Relaxed structures from a DFT study of C on Si's site near the interface of SiO2 on 4H-SiC(11-20)

They can include metastable forms and reference structures, such as a clean host or a free molecule. Learned potentials proposed many of the starting structures, and made any amorphous part.

A periodic cell (C81H4O57Si105, charge -2), relaxed in r2SCAN:
247
Lattice="10.6618 0 0 0 10.0772 0 0.455 0.5969 26.1351" pbc="T T T"
Si 6.515 2.761 0.509
Si 2.808 0.162 0.631
C 8.22 1.984 0.607
C 2.819 2.077 0.593
C 6.358 4.615 0.699
Si 4.577 5.179 0.675
Si 9.878 5.328 0.715
C 4.568 7.079 0.655
Si 6.362 7.65 0.691
C 6.436 9.521 0.674
Si 8.161 0.149 0.799
Si 1.02 2.598 0.804
C 0.905 4.505 0.779
C 10.074 7.191 0.755
C 1.101 9.49 0.777
Si 1.189 7.648 0.894
Si 5.471 0.192 2.148
Si 3.754 2.667 2.148
Si 9.044 2.685 2.145
Si 0.142 0.145 2.242
C 5.515 2.069 2.168
C 3.696 4.55 2.218
C 9.024 4.589 2.232
Si 7.246 5.198 2.235
C 7.286 7.085 2.239
Si 3.736 7.709 2.238
Si 9.069 7.725 2.245
C 3.695 9.618 2.2
C 0.144 2.029 2.309
Si 1.914 5.145 2.27
C 9.052 9.591 2.292
C 2.002 7.016 2.38
Si 2.825 0.161 3.741
C 2.828 2.052 3.731
C 8.149 2.065 3.729
Si 6.363 2.669 3.714
C 6.37 9.61 3.726
Si 8.144 0.172 3.77
Si 1.046 2.663 3.8
C 1.031 4.543 3.814
C 6.361 4.56 3.773
Si 4.591 5.189 3.75
Si 9.919 5.185 3.773
C 4.627 7.091 3.772
C 9.939 7.079 3.796
Si 1.054 7.699 3.821
Si 6.396 7.722 3.756
C 1.054 9.589 3.78
Si 0.151 0.153 5.307
Si 5.482 0.161 5.271
C 0.146 2.044 5.334
C 5.485 2.053 5.291
Si 3.709 2.672 5.272
Si 9.028 2.676 5.28
C 3.704 4.564 5.305
C 9.03 4.562 5.314
Si 1.928 5.19 5.324
Si 7.253 5.192 5.297
C 7.267 7.092 5.31
Si 3.717 7.714 5.298
Si 9.04 7.714 5.31
C 3.707 9.603 5.294
C 9.033 9.606 5.315
C 1.941 7.085 5.353
Si 2.815 0.158 6.827
Si 8.143 0.161 6.838
C 2.812 2.054 6.827
C 8.141 2.054 6.836
Si 6.363 2.676 6.828
C 6.367 4.566 6.847
Si 4.593 5.196 6.836
Si 9.922 5.196 6.842
C 4.6 7.091 6.84
Si 6.374 7.718 6.833
C 6.366 9.607 6.83
Si 1.033 2.675 6.856
C 1.036 4.563 6.866
C 9.929 7.093 6.855
Si 1.044 7.715 6.863
C 1.037 9.604 6.855
C 5.472 2.057 8.382
C 10.8 2.057 8.406
Si 3.694 2.678 8.363
Si 9.024 2.681 8.374
C 3.703 4.567 8.383
C 9.033 4.57 8.382
Si 1.927 5.198 8.394
Si 7.256 5.2 8.377
C 1.932 7.095 8.4
C 7.262 7.096 8.377
Si 3.709 7.717 8.368
Si 9.038 7.72 8.38
C 3.697 9.605 8.375
C 9.027 9.609 8.383
Si 5.474 10.239 8.366
Si 10.804 10.24 8.386
C 2.798 2.054 9.899
C 8.129 2.06 9.917
Si 1.023 2.684 9.945
Si 6.352 2.682 9.925
C 1.039 4.572 9.939
C 6.37 4.571 9.924
Si 4.594 5.198 9.919
Si 9.925 5.203 9.912
C 4.601 7.092 9.899
C 9.933 7.099 9.918
Si 1.043 7.724 9.928
Si 6.377 7.722 9.907
C 1.023 9.616 9.931
C 6.355 9.613 9.912
Si 2.802 10.237 9.91
Si 8.133 10.242 9.912
Si 3.674 2.678 11.43
C 9.042 4.577 11.448
C 7.287 7.102 11.438
Si 3.713 7.709 11.427
Si 5.45 10.248 11.447
C 5.451 2.064 11.474
C 10.78 2.078 11.51
Si 9.009 2.689 11.453
C 3.704 4.56 11.46
Si 1.937 5.207 11.475
Si 7.263 5.205 11.456
C 1.937 7.102 11.46
Si 9.058 7.732 11.454
C 3.685 9.601 11.452
C 9.014 9.62 11.452
Si 10.789 10.255 11.471
C 2.74 2.036 12.912
C 4.654 7.035 12.899
C 8.087 2.048 12.981
Si 6.334 2.691 13.033
C 1.086 4.623 13.047
C 6.383 4.572 13.012
Si 4.602 5.159 13.01
Si 9.954 5.234 12.964
C 9.959 7.116 12.998
Si 1.079 7.743 13.012
Si 6.39 7.736 12.953
C 1.003 9.62 13.007
C 6.31 9.629 12.978
Si 2.769 10.233 12.986
Si 8.087 10.227 12.983
Si 1.022 2.726 13.064
Si 3.571 2.598 14.44
Si 8.972 2.739 14.426
Si 3.865 7.682 14.402
C 9.038 4.617 14.466
Si 7.284 5.305 14.498
C 2.08 7.207 14.531
C 7.261 7.163 14.497
Si 9.018 7.703 14.526
C 3.72 9.524 14.472
C 8.989 9.56 14.464
Si 10.698 10.219 14.511
C 5.356 2.041 14.557
C 10.714 2.039 14.586
C 3.728 4.498 14.6
Si 1.997 5.328 14.603
Si 5.449 10.223 14.57
H 8.498 9.932 15.371
H 2.865 2.076 15.625
O 4.767 7.271 15.729
O 0.959 5.047 15.822
O 9.717 6.928 15.836
O 3.061 9.481 15.799
O 6.202 9.481 15.815
O 8.419 2.352 15.931
O 5.458 2.676 15.881
O 6.434 4.986 15.852
Si 10.014 5.318 15.911
O 0.567 9.471 15.858
O 0.305 2.429 16
Si 4.987 4.272 16.023
Si 6.307 7.834 15.997
Si 1.786 8.406 15.968
Si 9.635 2.812 16.937
O 9.578 4.433 17.202
O 1.65 7.597 17.339
O 6.974 7.498 17.401
O 4.356 4.576 17.457
O 9.575 2.077 18.326
Si 1.688 7.827 18.95
Si 7.114 8.013 19.003
O 8.551 8.87 19.011
Si 4.542 4.311 19.05
O 5.82 9.066 19.055
O 3.256 8.088 19.215
O 0.578 8.955 19.284
O 3.92 2.876 19.392
O 6.109 4.331 19.382
O 3.708 10.469 19.61
O 1.351 6.497 19.82
Si 4.414 9.044 19.824
Si 9.27 2.16 19.917
O 3.713 5.394 19.886
Si 9.787 9.236 19.985
O 7.046 6.96 20.125
O 7.745 2.535 20.224
Si 3.297 1.737 20.33
O 9.662 0.708 20.435
O 1.703 1.961 20.428
O 10.181 3.282 20.631
Si 6.865 3.802 20.713
Si 2.429 5.754 20.794
Si 0.933 3.039 21.359
O 1.748 4.432 21.417
O 9.835 8.507 21.416
O 4.586 8.679 21.392
O 7.738 4.876 21.514
O 5.719 3.342 21.749
O 3.786 1.685 21.865
O 2.938 6.705 22.003
O 5.512 6.308 22.227
Si 7.099 6.054 22.431
Si 4.365 7.411 22.368
Si 5.02 2.271 22.712
O 8.008 7.33 22.707
Si 9.025 8.534 22.804
O 0.727 2.453 22.859
O 6.045 1.116 23.1
O 8.181 9.864 23.146
O 4.372 7.964 23.888
O 4.413 2.976 24.017
O 7.123 5.413 23.963
O 10.158 8.312 23.963
Si 7.314 0.81 24.061
O 8.185 2.139 24.305
Si 0.614 3.116 24.332
O 2.037 3.996 24.423
O 9.77 3.678 24.528
Si 3.514 3.691 25.123
C 8.599 3.154 25.203
Si 7.726 5.892 25.361
Si 3.978 8.365 25.381
Si 10.318 8.943 25.425
O 6.51 10.416 25.427
O 4.211 5.114 25.538
O 7.511 7.557 25.518
O 1 9.903 25.549
O 3.878 10.003 25.495
H 6.053 2.811 25.648
O 9.331 5.775 25.593
O 9.177 10.066 25.609
O 0.768 2.322 25.736
O 2.503 7.725 25.723
H 1.902 5.491 26.052

A periodic cell (C81H4O57Si105, charge -1, net moment 1 μB), relaxed in r2SCAN:
247
Lattice="10.6618 0 0 0 10.0772 0 0.455 0.5969 26.1351" pbc="T T T"
C 8.165 2.069 0.513
Si 2.808 0.167 0.63
C 2.836 2.089 0.592
C 6.358 4.63 0.633
Si 6.382 2.759 0.662
C 0.895 4.521 0.747
Si 4.574 5.201 0.656
Si 9.856 5.345 0.676
C 4.562 7.096 0.655
C 10.049 7.211 0.74
Si 6.35 7.678 0.685
C 6.427 9.554 0.66
Si 8.141 0.182 0.786
Si 1.036 2.619 0.794
C 1.097 9.503 0.773
Si 1.172 7.66 0.891
Si 9.046 2.729 2.119
Si 0.14 0.163 2.236
Si 5.458 0.186 2.158
C 5.496 2.076 2.2
Si 3.725 2.687 2.16
C 3.692 4.567 2.204
C 9.019 4.618 2.208
Si 7.24 5.222 2.2
C 7.272 7.109 2.227
Si 3.726 7.717 2.241
Si 9.054 7.747 2.235
C 3.688 9.628 2.2
C 0.136 2.049 2.284
Si 1.903 5.162 2.255
C 9.04 9.628 2.271
C 1.989 7.03 2.373
Si 2.816 0.171 3.746
C 2.818 2.065 3.729
C 8.146 2.084 3.698
Si 6.365 2.692 3.74
C 6.356 4.579 3.75
Si 4.582 5.204 3.749
C 6.365 9.623 3.723
Si 8.139 0.189 3.767
Si 1.033 2.679 3.794
C 1.022 4.559 3.798
Si 9.91 5.206 3.761
C 4.617 7.104 3.771
C 9.926 7.102 3.783
Si 1.046 7.713 3.82
Si 6.386 7.732 3.758
C 1.045 9.605 3.773
Si 0.147 0.164 5.309
Si 5.477 0.169 5.278
C 0.142 2.056 5.324
C 5.481 2.064 5.291
Si 3.701 2.684 5.278
Si 9.028 2.69 5.272
C 3.698 4.575 5.299
C 9.025 4.576 5.301
Si 1.92 5.201 5.32
Si 7.248 5.207 5.291
C 1.932 7.096 5.347
C 7.26 7.104 5.306
Si 3.71 7.723 5.303
Si 9.033 7.727 5.31
C 3.702 9.613 5.294
C 9.026 9.62 5.307
Si 2.812 0.165 6.835
Si 8.14 0.168 6.84
C 2.81 2.06 6.827
C 8.139 2.063 6.825
Si 6.361 2.685 6.836
C 6.364 4.574 6.84
Si 4.588 5.203 6.838
Si 9.917 5.204 6.84
C 4.594 7.098 6.84
Si 6.369 7.724 6.84
C 6.362 9.614 6.831
Si 1.03 2.682 6.857
C 1.032 4.571 6.86
C 9.923 7.101 6.85
Si 1.039 7.722 6.866
C 1.033 9.611 6.853
C 5.472 2.06 8.384
C 10.8 2.061 8.403
Si 3.693 2.68 8.37
Si 9.023 2.685 8.374
C 3.701 4.57 8.383
C 9.031 4.573 8.378
Si 1.924 5.201 8.396
Si 7.254 5.203 8.38
C 1.929 7.098 8.399
C 7.258 7.099 8.382
Si 3.706 7.719 8.376
Si 9.034 7.723 8.385
C 3.696 9.608 8.379
C 9.025 9.613 8.383
Si 5.473 10.241 8.377
Si 10.803 10.243 8.391
C 2.8 2.052 9.903
C 8.131 2.059 9.916
Si 1.024 2.683 9.949
Si 6.354 2.68 9.934
C 1.039 4.571 9.939
C 6.37 4.57 9.927
Si 4.593 5.197 9.924
Si 9.924 5.202 9.915
C 4.599 7.091 9.905
C 9.93 7.098 9.921
Si 1.042 7.723 9.934
Si 6.375 7.72 9.921
C 1.024 9.615 9.934
C 6.356 9.611 9.923
Si 2.803 10.235 9.92
Si 8.134 10.24 9.92
Si 3.678 2.671 11.439
Si 3.714 7.703 11.439
C 5.455 2.058 11.484
C 10.783 2.073 11.511
Si 9.012 2.684 11.456
C 3.706 4.554 11.464
C 9.043 4.572 11.45
Si 1.938 5.202 11.479
Si 7.264 5.199 11.466
C 1.937 7.096 11.463
C 7.286 7.097 11.456
Si 9.058 7.728 11.464
C 3.688 9.594 11.461
C 9.016 9.615 11.458
Si 5.453 10.241 11.467
Si 10.793 10.25 11.479
C 2.746 2.025 12.919
C 4.657 7.025 12.913
C 8.091 2.039 12.984
Si 6.338 2.678 13.048
C 1.089 4.613 13.05
C 6.386 4.561 13.023
Si 4.605 5.147 13.017
Si 9.957 5.226 12.97
C 9.958 7.108 13.008
Si 1.081 7.734 13.019
Si 6.393 7.726 12.982
C 1.008 9.611 13.015
C 6.314 9.618 13.004
Si 2.777 10.221 13.001
Si 8.091 10.218 12.993
Si 1.028 2.716 13.067
Si 8.979 2.728 14.428
Si 3.869 7.664 14.419
Si 3.577 2.579 14.45
C 9.044 4.606 14.474
Si 7.288 5.289 14.512
C 7.261 7.148 14.54
C 2.082 7.194 14.535
Si 9.02 7.693 14.541
C 3.731 9.507 14.494
C 8.993 9.549 14.474
Si 10.703 10.207 14.52
C 5.366 2.019 14.582
C 10.721 2.027 14.587
C 3.732 4.482 14.604
Si 2 5.314 14.607
Si 5.464 10.196 14.612
H 8.499 9.926 15.378
H 2.865 2.059 15.633
O 0.965 5.036 15.829
O 4.758 7.238 15.756
O 3.063 9.462 15.816
O 8.427 2.339 15.935
O 5.453 2.666 15.902
O 6.437 4.967 15.866
Si 10.021 5.306 15.917
O 9.719 6.917 15.854
O 6.203 9.434 15.871
O 0.568 9.455 15.868
O 0.316 2.423 15.998
Si 4.984 4.263 16.027
Si 1.787 8.389 15.97
Si 6.297 7.783 16.064
Si 9.648 2.801 16.933
O 9.585 4.42 17.211
O 1.66 7.567 17.338
O 4.346 4.582 17.458
O 6.89 7.4 17.519
O 9.601 2.052 18.317
Si 1.683 7.8 18.941
Si 4.533 4.318 19.046
Si 7.098 7.919 19.112
O 8.554 8.696 19.085
O 3.241 8.086 19.234
O 5.833 8.966 19.194
O 0.574 8.936 19.259
O 3.928 2.88 19.395
O 6.103 4.365 19.381
O 3.77 10.473 19.61
O 1.333 6.48 19.822
Si 9.25 2.116 19.894
O 3.699 5.394 19.89
Si 4.385 9.023 19.881
Si 9.805 9.18 19.995
O 7.725 2.513 20.174
Si 3.317 1.732 20.324
O 7.055 6.941 20.347
O 9.593 0.648 20.398
O 1.714 1.915 20.396
O 10.164 3.204 20.658
Si 6.877 3.79 20.688
Si 2.405 5.728 20.796
Si 0.942 2.983 21.331
O 1.728 4.389 21.391
O 7.776 4.87 21.446
O 9.923 8.498 21.447
O 4.497 8.676 21.453
O 5.738 3.337 21.732
O 3.785 1.702 21.869
O 2.889 6.659 22.032
Si 7.105 6.223 22.102
O 5.469 6.294 22.196
Si 4.313 7.372 22.393
Si 5.041 2.273 22.695
O 7.926 7.496 22.66
O 0.789 2.381 22.84
Si 9.053 8.585 22.797
O 6.078 1.113 23.064
O 8.291 9.972 23.133
O 7.214 5.514 23.813
O 4.357 7.923 23.912
Si 7.334 0.832 24.035
O 4.475 2.955 24.035
O 10.137 8.31 23.986
O 8.115 2.255 24.258
Si 0.731 3.064 24.294
O 2.1 3.981 24.381
O 9.86 3.61 24.503
C 8.824 2.992 25.148
Si 3.564 3.689 25.116
Si 7.706 5.979 25.24
Si 3.963 8.367 25.386
Si 10.305 8.976 25.427
O 6.527 10.48 25.413
O 4.215 5.129 25.521
O 7.518 7.623 25.505
O 0.999 9.916 25.543
O 3.881 10.008 25.493
O 9.3 5.744 25.562
O 9.189 10.146 25.586
O 0.826 2.311 25.721
H 6.071 2.865 25.656
O 2.486 7.734 25.726
H 1.9 5.503 26.023

A periodic cell (C81H4O57Si105, charge +1, net moment 1 μB), relaxed in r2SCAN:
247
Lattice="10.6618 0 0 0 10.0772 0 0.455 0.5969 26.1351" pbc="T T T"
C 8.16 2.013 0.476
Si 2.809 0.144 0.624
C 2.846 2.072 0.593
Si 6.345 2.724 0.67
C 6.35 4.585 0.741
Si 4.568 5.183 0.695
Si 9.883 5.323 0.716
C 4.558 7.07 0.662
C 10.057 7.187 0.738
Si 6.34 7.628 0.704
C 6.401 9.507 0.682
Si 8.113 0.102 0.787
Si 1.056 2.605 0.809
C 0.911 4.502 0.765
C 1.091 9.485 0.76
Si 1.184 7.64 0.883
Si 9.065 2.711 2.14
Si 0.146 0.14 2.237
Si 5.445 0.149 2.184
C 5.505 2.039 2.202
Si 3.726 2.666 2.174
C 3.692 4.544 2.228
C 9.027 4.593 2.228
C 7.277 7.085 2.237
Si 9.059 7.725 2.241
C 3.678 9.607 2.2
C 0.141 2.026 2.28
Si 1.908 5.145 2.278
Si 7.254 5.202 2.267
Si 3.723 7.698 2.252
C 9.036 9.616 2.263
C 1.988 7.013 2.37
C 2.819 2.046 3.731
C 8.148 2.066 3.695
C 6.363 9.603 3.732
Si 2.811 0.153 3.754
Si 8.135 0.172 3.776
Si 1.035 2.664 3.805
Si 6.366 2.672 3.755
C 1.024 4.542 3.811
C 6.354 4.557 3.783
Si 4.581 5.189 3.772
Si 9.917 5.19 3.786
C 4.617 7.087 3.776
C 9.925 7.088 3.785
Si 1.046 7.698 3.825
Si 6.384 7.715 3.775
C 1.039 9.588 3.772
Si 0.143 0.151 5.315
Si 5.471 0.154 5.29
C 0.141 2.042 5.325
C 5.478 2.048 5.294
Si 3.699 2.672 5.288
Si 9.03 2.678 5.283
C 3.696 4.561 5.311
C 9.025 4.563 5.313
Si 1.921 5.189 5.336
Si 7.25 5.195 5.319
C 1.93 7.083 5.349
C 7.26 7.09 5.313
Si 3.706 7.711 5.312
Si 9.031 7.715 5.318
C 3.697 9.6 5.295
C 9.023 9.608 5.306
Si 2.806 0.156 6.839
Si 8.135 0.159 6.845
C 2.806 2.051 6.829
C 8.135 2.054 6.825
Si 6.358 2.675 6.843
C 4.591 7.089 6.844
Si 6.365 7.716 6.847
C 6.358 9.604 6.834
Si 1.027 2.674 6.864
C 1.029 4.562 6.867
C 6.36 4.564 6.852
Si 4.585 5.196 6.85
Si 9.917 5.197 6.853
C 9.92 7.093 6.853
Si 1.036 7.714 6.871
C 1.028 9.603 6.853
C 5.466 2.054 8.384
C 10.794 2.056 8.404
Si 3.688 2.677 8.372
Si 9.02 2.681 8.378
C 3.696 4.565 8.388
C 9.026 4.568 8.385
Si 1.92 5.198 8.403
Si 7.252 5.2 8.39
C 1.924 7.093 8.402
C 7.255 7.094 8.383
Si 3.7 7.715 8.38
Si 9.03 7.719 8.389
C 3.69 9.604 8.379
C 9.02 9.608 8.383
Si 5.466 10.236 8.378
Si 10.797 10.239 8.393
C 2.791 2.051 9.902
C 8.123 2.058 9.918
Si 1.016 2.684 9.95
Si 6.349 2.681 9.93
C 1.032 4.57 9.944
C 6.363 4.568 9.931
Si 4.587 5.198 9.926
Si 9.92 5.203 9.921
C 4.594 7.091 9.906
C 9.925 7.097 9.923
Si 1.036 7.723 9.936
Si 6.369 7.72 9.918
C 1.017 9.614 9.935
C 6.35 9.61 9.92
Si 2.795 10.235 9.919
Si 8.127 10.239 9.919
Si 3.668 2.677 11.432
C 7.282 7.099 11.448
Si 3.706 7.708 11.435
C 5.444 2.061 11.478
C 10.775 2.076 11.514
Si 9.003 2.688 11.457
C 3.698 4.558 11.464
C 9.036 4.574 11.456
Si 1.931 5.207 11.481
Si 7.26 5.203 11.464
C 1.931 7.1 11.466
Si 9.053 7.731 11.462
C 3.68 9.599 11.46
C 9.01 9.617 11.457
Si 5.445 10.245 11.457
Si 10.785 10.254 11.478
C 2.737 2.033 12.917
C 4.649 7.036 12.911
C 8.079 2.043 12.991
Si 6.328 2.689 13.025
C 6.376 4.567 13.024
Si 4.597 5.158 13.009
Si 9.95 5.232 12.973
C 9.955 7.114 13.008
Si 1.075 7.743 13.018
Si 6.387 7.733 12.961
C 1 9.619 13.015
C 6.308 9.625 12.991
Si 2.766 10.231 12.993
Si 8.087 10.223 12.99
Si 1.015 2.727 13.066
C 1.082 4.622 13.055
Si 3.554 2.602 14.441
Si 8.968 2.735 14.434
Si 3.863 7.676 14.415
C 9.036 4.613 14.48
Si 7.285 5.298 14.508
C 2.077 7.212 14.544
C 7.261 7.158 14.513
Si 9.022 7.702 14.536
C 3.718 9.528 14.492
C 8.987 9.557 14.472
Si 10.696 10.22 14.517
C 5.354 2.036 14.583
C 10.712 2.038 14.59
C 3.723 4.498 14.598
Si 1.988 5.329 14.609
Si 5.461 10.215 14.584
H 8.497 9.937 15.377
H 2.868 2.081 15.639
O 0.959 5.055 15.837
O 4.763 7.265 15.752
O 3.062 9.487 15.81
O 6.204 9.47 15.843
O 8.423 2.343 15.946
O 5.481 2.688 15.87
O 6.43 4.997 15.872
Si 10.013 5.315 15.923
O 9.704 6.926 15.859
O 0.562 9.479 15.872
O 0.312 2.431 15.999
Si 4.977 4.289 16.004
Si 6.301 7.824 15.988
Si 1.78 8.416 15.973
Si 9.646 2.807 16.936
O 9.583 4.425 17.221
O 4.328 4.586 17.436
O 6.951 7.516 17.443
O 1.648 7.625 17.362
O 9.597 2.057 18.33
Si 7.156 8.185 18.921
Si 4.519 4.334 19.016
Si 1.696 7.853 18.959
O 8.58 8.98 18.977
O 5.826 9.092 19.14
O 3.272 8.093 19.24
O 0.605 9.002 19.325
O 3.957 2.889 19.393
O 6.092 4.402 19.363
O 3.683 10.497 19.596
Si 9.271 2.178 19.903
O 3.696 5.408 19.87
O 1.344 6.547 19.862
Si 4.378 9.087 19.854
Si 9.819 9.301 19.993
O 7.228 7.15 20.144
O 7.73 2.525 20.196
Si 3.302 1.771 20.322
O 1.71 2.007 20.412
O 9.674 0.748 20.496
O 10.159 3.316 20.63
Si 6.853 3.794 20.66
Si 2.433 5.783 20.799
Si 0.927 3.083 21.318
O 7.745 4.948 21.334
O 1.734 4.47 21.43
O 9.742 8.482 21.38
O 4.563 8.749 21.427
Si 7.157 6.427 21.591
O 5.744 3.384 21.744
O 3.81 1.711 21.856
O 2.987 6.693 22.022
O 5.614 6.43 22.071
Si 4.391 7.437 22.364
Si 5.041 2.312 22.693
O 8.057 7.147 22.725
O 0.723 2.473 22.828
Si 9.013 8.435 22.806
O 6.111 1.181 23.078
O 8.101 9.729 23.166
O 4.435 7.918 23.905
O 4.455 2.957 24.035
O 10.148 8.283 23.957
Si 7.273 0.698 24.057
O 7.122 5.05 24.199
O 8.264 2.073 24.275
Si 0.777 3.09 24.295
O 2.111 4.02 24.383
O 9.813 3.525 24.588
C 8.93 2.755 25.144
Si 3.575 3.693 25.137
Si 7.727 5.907 25.378
Si 3.976 8.343 25.378
Si 10.306 8.931 25.418
O 6.482 10.471 25.447
O 4.233 5.122 25.542
O 7.508 7.55 25.515
O 0.963 9.916 25.538
O 3.883 9.984 25.484
H 6.075 2.865 25.625
O 9.332 5.688 25.596
O 9.135 10.058 25.573
O 0.854 2.316 25.701
O 2.49 7.723 25.701
H 1.912 5.5 26.045

A periodic cell (C81H4O57Si105, charge +2), relaxed in r2SCAN:
247
Lattice="10.6618 0 0 0 10.0772 0 0.455 0.5969 26.1351" pbc="T T T"
C 8.152 2.019 0.475
Si 2.804 0.15 0.62
C 2.841 2.078 0.591
Si 6.337 2.729 0.664
Si 4.563 5.189 0.688
Si 9.874 5.328 0.713
C 4.551 7.075 0.663
C 10.052 7.191 0.74
Si 6.335 7.627 0.698
C 6.396 9.51 0.678
Si 8.109 0.108 0.784
Si 1.051 2.61 0.804
C 0.904 4.506 0.766
C 6.338 4.586 0.753
C 1.086 9.49 0.759
Si 1.178 7.643 0.882
Si 9.059 2.715 2.134
Si 0.14 0.145 2.235
Si 5.44 0.152 2.18
C 5.499 2.041 2.203
Si 3.722 2.669 2.169
C 3.686 4.548 2.231
C 9.022 4.597 2.233
C 7.273 7.09 2.239
Si 3.718 7.703 2.249
Si 9.055 7.731 2.239
C 3.672 9.611 2.2
C 0.136 2.03 2.279
Si 1.902 5.15 2.272
Si 7.25 5.208 2.26
C 9.031 9.621 2.264
C 1.984 7.017 2.371
C 2.815 2.05 3.733
C 8.143 2.07 3.696
C 6.358 9.607 3.733
Si 2.807 0.157 3.751
Si 8.13 0.176 3.774
Si 1.031 2.668 3.8
Si 6.362 2.674 3.75
C 1.02 4.546 3.812
C 6.346 4.559 3.787
Si 4.576 5.194 3.766
Si 9.914 5.196 3.782
C 4.613 7.091 3.777
C 9.922 7.092 3.785
Si 1.042 7.703 3.823
Si 6.38 7.719 3.772
C 1.035 9.593 3.773
Si 0.14 0.155 5.313
Si 5.468 0.157 5.288
C 0.137 2.046 5.326
C 5.474 2.051 5.296
Si 3.696 2.676 5.283
Si 9.027 2.682 5.278
C 3.692 4.564 5.313
C 9.022 4.566 5.315
Si 1.918 5.195 5.33
Si 7.249 5.201 5.314
C 1.927 7.087 5.35
C 7.258 7.093 5.314
Si 3.703 7.715 5.309
Si 9.029 7.72 5.317
C 3.694 9.604 5.296
C 9.02 9.611 5.307
Si 2.804 0.159 6.838
Si 8.133 0.162 6.843
C 2.803 2.054 6.829
C 8.132 2.056 6.827
Si 6.357 2.679 6.837
Si 4.583 5.201 6.845
Si 9.916 5.202 6.849
C 4.59 7.093 6.845
Si 6.363 7.72 6.845
C 6.357 9.607 6.835
Si 1.026 2.679 6.858
C 1.027 4.565 6.869
C 6.357 4.566 6.854
C 9.919 7.096 6.854
Si 1.035 7.719 6.869
C 1.027 9.606 6.854
C 5.463 2.056 8.386
C 10.792 2.058 8.404
Si 3.687 2.681 8.366
Si 9.019 2.685 8.372
C 3.695 4.568 8.389
C 9.025 4.571 8.387
Si 1.92 5.204 8.399
Si 7.253 5.206 8.384
C 1.925 7.097 8.402
C 7.255 7.097 8.383
Si 3.7 7.719 8.378
Si 9.031 7.723 8.387
C 3.69 9.607 8.38
C 9.02 9.611 8.383
Si 5.465 10.238 8.377
Si 10.796 10.242 8.392
C 2.789 2.054 9.901
C 8.123 2.06 9.919
Si 1.016 2.689 9.942
Si 6.351 2.687 9.921
C 1.033 4.573 9.944
C 6.363 4.571 9.932
Si 4.588 5.204 9.921
Si 9.922 5.208 9.917
C 4.596 7.094 9.907
C 9.927 7.1 9.923
Si 1.037 7.726 9.934
Si 6.371 7.722 9.917
C 1.018 9.618 9.935
C 6.352 9.612 9.921
Si 2.795 10.238 9.918
Si 8.129 10.242 9.918
Si 3.668 2.683 11.423
C 7.285 7.1 11.449
Si 3.708 7.711 11.435
C 5.442 2.061 11.478
C 10.775 2.079 11.515
Si 9.004 2.694 11.451
C 3.7 4.562 11.465
C 9.039 4.577 11.457
Si 1.932 5.213 11.477
Si 7.265 5.208 11.459
C 1.934 7.104 11.467
Si 9.058 7.733 11.462
C 3.683 9.601 11.461
C 9.013 9.621 11.457
Si 5.448 10.244 11.456
Si 10.787 10.256 11.477
C 2.74 2.036 12.917
C 4.653 7.041 12.914
C 8.078 2.042 12.997
Si 6.332 2.695 13.005
C 6.378 4.566 13.025
Si 4.602 5.163 13.007
Si 9.954 5.237 12.975
C 9.959 7.119 13.01
Si 1.08 7.747 13.018
Si 6.395 7.731 12.964
C 1.004 9.624 13.015
C 6.314 9.625 12.991
Si 2.77 10.234 12.991
Si 8.095 10.223 12.992
Si 1.014 2.735 13.06
C 1.086 4.627 13.055
Si 3.545 2.615 14.437
Si 8.971 2.742 14.44
Si 3.876 7.673 14.425
C 9.042 4.617 14.481
Si 7.295 5.298 14.51
C 2.086 7.224 14.546
C 7.266 7.157 14.517
Si 9.03 7.702 14.541
C 3.719 9.541 14.504
C 8.991 9.561 14.476
Si 10.704 10.222 14.518
C 5.354 2.028 14.61
C 10.718 2.041 14.591
C 3.729 4.501 14.598
Si 1.993 5.335 14.61
Si 5.488 10.202 14.59
H 8.507 9.943 15.383
H 2.875 2.084 15.642
O 0.967 5.062 15.836
O 4.77 7.263 15.759
O 3.071 9.498 15.806
O 8.431 2.345 15.947
O 5.506 2.685 15.855
O 6.436 4.983 15.869
Si 10.02 5.318 15.931
O 9.714 6.929 15.86
O 0.572 9.489 15.873
O 6.216 9.462 15.85
O 0.318 2.436 15.989
Si 4.976 4.298 16.012
Si 6.313 7.815 16.005
Si 1.784 8.423 15.986
Si 9.653 2.807 16.945
O 9.591 4.425 17.221
O 4.323 4.574 17.435
O 6.962 7.497 17.45
O 1.655 7.627 17.365
O 9.614 2.05 18.328
Si 7.159 8.172 18.936
Si 4.513 4.339 19.028
Si 1.693 7.859 18.97
O 8.579 8.97 18.977
O 5.825 9.076 19.128
O 3.265 8.113 19.239
O 0.598 9.005 19.317
O 3.924 2.907 19.401
O 6.088 4.396 19.354
O 3.717 10.512 19.599
Si 9.273 2.176 19.904
O 3.701 5.435 19.86
O 1.343 6.55 19.864
Si 4.385 9.09 19.859
Si 9.815 9.297 19.996
O 7.73 2.527 20.175
O 7.225 7.142 20.159
Si 3.297 1.772 20.331
O 1.7 1.983 20.416
O 9.664 0.744 20.497
O 10.161 3.315 20.624
Si 6.853 3.791 20.653
Si 2.435 5.783 20.799
Si 0.929 3.076 21.314
O 7.745 4.94 21.332
O 1.749 4.456 21.413
O 9.744 8.479 21.381
O 4.57 8.742 21.427
Si 7.156 6.415 21.609
O 5.74 3.375 21.729
O 3.797 1.719 21.867
O 2.985 6.691 22.026
O 5.611 6.419 22.082
Si 4.392 7.431 22.366
Si 5.037 2.317 22.692
O 8.057 7.148 22.732
O 0.718 2.476 22.826
Si 9.011 8.435 22.806
O 6.103 1.182 23.079
O 8.101 9.731 23.167
O 4.432 7.92 23.906
O 4.457 2.969 24.034
O 10.148 8.285 23.957
Si 7.268 0.7 24.052
O 7.11 5.028 24.206
O 8.259 2.075 24.274
Si 0.77 3.094 24.291
O 2.104 4.025 24.384
O 9.807 3.53 24.587
C 8.922 2.763 25.138
Si 3.57 3.701 25.13
Si 7.714 5.897 25.353
Si 3.97 8.347 25.374
Si 10.301 8.934 25.415
O 6.478 10.473 25.447
O 4.219 5.13 25.546
O 7.501 7.545 25.516
O 0.96 9.921 25.543
O 3.878 9.988 25.485
H 6.06 2.861 25.628
O 9.32 5.688 25.605
O 9.134 10.063 25.575
O 0.846 2.321 25.7
O 2.484 7.728 25.702
H 1.901 5.505 26.043
